Calculations on a Si atom (bonded to 3 C at 1.86 to 1.97 Å; 1.8 Å from the defect's centre; 7.1 Å into the 4H-SiC from the interface) at a C vacancy (charge 0; 6.9 Å into the 4H-SiC from the interface) in a stack of SiO2 on 4H-SiC(11-20) with r²SCAN ΔSCF on HSE06 geometries (remark: atoms' shifts narrowly missed their lab check; one small model of the interface; the frozen core made Si's shifts 12% too large in test molecules) yield a change in the same atom's Si 2p binding energy on introducing the defect of -0.41 eV.